DFT results

[r2SCAN+U] Fe3O24P6SnV2 (P1): per-atom electron population of the occupied Fe(3d) states = 5.6, DOS-weighted average of E − EF over occupied Fe 3d states = -7.51 eV, per-atom electron population of the occupied Sn(5s) states = 0.6, DOS-weighted average of E − EF over occupied Sn 5s states = -10.51 eV, per-atom electron population of the occupied Sn(5p) states = 0.9, DOS-weighted average of E − EF over occupied Sn 5p states = -7.95 eV
[r²SCAN] KNa6Au4 (P-6m2): per-atom electron population of the occupied K(3p) states = 6.0, DOS-weighted average of E − EF over occupied K 3p states = -15.80 eV, per-atom electron population of the occupied Au(5d) states = 9.9, DOS-weighted average of E − EF over occupied Au 5d states = -4.17 eV